Within r2SCAN+rVV10, the reaction Hf(NMe2)4 → HfC8H24N4(H)* (in which the surface's O-H bond parts, with what it took from the surface in brackets; Hf(NMe2)4 = tetrakis(dimethylamido)hafnium) at a full inhibitor layer of (3-aminopropyl)triethoxysilane (bound by APTES + H* → SiC7H18NO2* + C2H6O; 1.7 per nm²) on amorphous HfO2 surface bearing 6.7 OH groups per nm² (1.19 nm² of surface per supercell) (remark: one patch of a glass that a learned potential made) is found to have a partial charge of the reacting O atom at the transition state from Bader analysis of -1.33 e, a partial charge of the reacting H atom at the transition state from Bader analysis of 0.57 e and a partial charge of the reacting N atom at the transition state from Bader analysis of -1.21 e.

The reaction O-H* + Ir(MeCp)(chd) → O-Ir(MeCp)(chd·H)* (Ir(MeCp)(chd) = (1,3-cyclohexadiene)(methylcyclopentadienyl)iridium) at a full inhibitor layer of (dimethylamino)trimethylsilane (bound by SiMe3(NMe2) + H* → SiC3H9* + C2H7N; 0.7 per nm²) on methylated amorphous SiO2 (a model of SiOCH), with 2.8 Si-CH3 and 1.4 OH per nm² (1.45 nm² cell) was studied in r2SCAN+rVV10 (remark: one patch of a glass that a learned potential made; the slab may have a lower form), where its partial charge of the reacting O atom at the transition state from Bader analysis equals -1.58 e, its partial charge of the reacting H atom at the transition state from Bader analysis equals 0.13 e, its partial charge of the reacting Ir atom at the transition state from Bader analysis equals 0.74 e and its partial charge of the reacting C atom at the transition state from Bader analysis equals -0.05 e.